First-principles data

| Crystal | Theory | Remark | Ea from the adsorbed reactant [eV] |
|---|---|---|---|
| surface reaction cyclo[CH2CH2CHCHCH](ads) → CpH(ads) + H(ads) on Mo(110) | optB88-vdW//rev-vdW-DF2 | the same calculation in rev-vdW-DF2 missed its lab check | 0.20 |